First-principles data

| formula | theory | q_ads (Bader) [e] | work-function difference between the surface with and without the adsorbate, one adsorbate per 1.16 nm² [eV] | highest adsorbate normal-mode frequency (harmonic approximation) [cm^-1] |
|---|---|---|---|---|
| CHCHCCHCHCHO adsorbate on Rh(100) | rev-vdW-DF2 | -0.89 | -0.67 | 2998 |